DFT results

Compound; Symmetry; System; Functional; Remark; Result
hexagonal ordered Cu3In0.5Al0.5; P-6m2; -; r2SCAN; -; "basal-plane ρe-ph at 300 K 5.733 uOhm cm; phonon resistivity ρph parallel to c at T = 300 K 3.990 uOhm cm; electron-phonon mass enhancement parameter λ 0.291; electronic mean free path ℓ at 300 K 17.45 nm"
MgAgPdZn; F-43m; -; MACE-MPA-0 (machine-learned potential); -; bulk modulus B 86 GPa
cubic Ba4O3; P-43m; under biaxial strain of +1.2% in the (111) plane; LDA; doubtful: the gap is so narrow that the bands may be crossed or inverted; computed electronic band gap 0.1 eV
tetragonal Pt5Au; P4/mmm; -; LDA; doubtful: it includes the strain energy of another functional's geometry; ΔEf 0.0 eV/atom
rhombohedral CaBiO3; R3; -; SevenNet-0 (machine-learned potential); -; "Voigt–Reuss–Hill shear modulus 36.79 GPa; Hill-averaged Young's modulus 96.03 GPa; elastic stiffness constant C11 150.1 GPa; elastic stiffness constant C12 78.16 GPa; elastic stiffness constant C13 54.00 GPa; elastic stiffness constant C33 96.21 GPa"
tetragonal Ta3Cr; P4/mmm; -; optPBE-vdW; -; volume per atom 17 Å^3/atom
SrW2O6; C2/m; -0.5% biaxial strain in the (001) plane; HSE06; -; "maximum first-shell bond length around oxygen 2.102 Å; strain along the (001) plane normal 0.446 %"
rhombohedral ordered Hg0.375Cd0.625S; R3m; -; r2SCAN; -; ΔEf -0.6 eV/atom